GaInS2 (P-6m2, No. 187) by PBE+D3(BJ) -> formation energy -0.6 eV/atom
VTiHf2O8 (Pm, No. 6), neutral O vacancy (site 1 of 8), 24-atom simulation cell by r²SCAN -> total spin magnetic moment of the cell 2 Bohr magnetons, max. atomic spin moment ms 0.751 Bohr magnetons
MoZrN2 (P-6, No. 174), neutral Mo vacancy (site 2 of 3), 36-atom simulation cell by GGA-PBE -> density of states within about 0.4 eV of the Fermi energy 0.344 states/eV per atom
TiSiO4 (Cmmm, No. 65), (010) facet, thickness t = 15.7 Å by HSE03 -> calculated band gap 2.1 eV
Ga2AlIn3Se3Te3, two-dimensional crystal by HSE -> calculated band gap 1.3 eV
Cd2SSe (P3m1, No. 156) by HSE06@PBE -> calculated band gap 1.6 eV
Zn3Tl3Al2GaO12 (Cm) by RPBE+U (remark: doubtful: it includes the strain energy of another functional's geometry) -> E_mix (ref. ZnTlGaO4 and ZnTlAlO4, both R3m) -2.321 meV atom⁻¹
Na2TaNbS6 (R3) by GGA-PBEsol -> hole effective mass mh* harmonically averaged over directions 0.807 m₀
Rh, (111) film, about 11 Å thick, with Pd for the outermost Rh by GGA-PBEsol -> mean NN distance 2.651 Å, geometric thickness (center to center of the outermost atoms) 8.744 Å, substituent–host NN distance in the slab 2.725 Å
CuCo2Ta (P3m1, No. 156), (11-20) facet, thickness t = 8.0 Å by GGA-PBEsol -> net magnetization 0.6 μB/atom
In5PAs4 (Cm, No. 8), Te-for-As substitution (site 1 of 4), 1 of 12 replaced by r²SCAN -> calculated energy separation between the highest filled and lowest empty states 0.000 eV
monoclinic GaTe, two-dimensional crystal, 2 monolayers by r2SCAN+D3(BJ) -> valence band maximum below the vacuum level 5.1 eV; vs experimental value: GaTe (C2/m): ionisation energy = 4.95 eV
TaLaN2F2 (Cmc2_1, No. 36), (110) facet, thickness t = 3.7 Å by SevenNet-l3i5 (machine-learned potential) -> surface energy σ 0.2 J/m²
Ti2NP (R-3m) by PET-OMAD-S (machine-learned potential) -> lowest zone-center optical phonon frequency (negative if imaginary) 223.1 cm-1
Au3Co (Pm-3m, No. 221) by GGA-PBEsol (remark: not the ground state) -> formation energy 0.2 eV/atom
AlZrHf2 (Pmm2, No. 25), Ta-for-Hf substitution (next to 4 Al, 6 Hf and 2 Zr), 1 of 16 replaced by PW91 (remark: doubtful: it includes the strain energy of another functional's geometry) -> substitution energy E_sub 0.4 eV